DFT results

We ran r²SCAN+rVV10 on rs-GaN with 12.5 cation% Li and 25 cation% Si (fully relaxed, single Ga₃₀Si₁₂Li₆N₄₈ SQS) (remark: not checked against measurements) and found that its cell length a is 4.151 Å.
We ran r²SCAN+rVV10 on wurtzite GaN with Zn on 37.5% of the cation sites and Mo on 12.5% of the cation sites (stress-free, one quasi-random Ga24Zn18Mo6N48 cell) (remark: not checked against measurements) and found that its cell length a is 3.233 Å and its unit-cell dimension along the c axis is 5.231 Å.
We ran LDA on wurtzite Zn0.67Mg0.33O with Se on 4.17% of the anion sites (stress-free, one quasi-random Zn32Mg16O46Se2 cell) (remark: not checked against measurements) and found that its cell length a is 3.234 Å and its unit-cell dimension along the c axis is 5.161 Å.
We ran r²SCAN+rVV10 on lithium-substituted bulk ZnO in the graphite-like hexagonal phase (sheets held planar, 4.17% of cations substituted, compensated by removing 2.08% of the oxygen) (fully relaxed, single Zn₄₆Li₂O₄₇ SQS) (remark: not checked against measurements) and found that its cell length a is 3.422 Å and its unit-cell dimension along the c axis is 4.409 Å.